- Magnéli phase Ti6O11: r²SCAN+U largest spin moment within a sphere 0.55 μB
- RuSb2O6 in No. 136: r2SCAN net moment 0.02 μB per atom